[HSE06] Rb2PdCr2Te4 (space group Fmmm): HSE06-calculated average altermagnetic (AM) splitting of opposite-spin bands = 0.113 eV
[r2SCAN] LuFe4B (space group P6/mmm): bulk elastic modulus = 162 GPa
[r2SCAN+rVV10] La2Sn2O5 (space group Cmme): total magnetic moment per atom = 0.00 Bohr magnetons per atom
[r2SCAN] GaTi2TaO8 (space group Pc), (010) slab: VBM depth below vacuum = 7.55 eV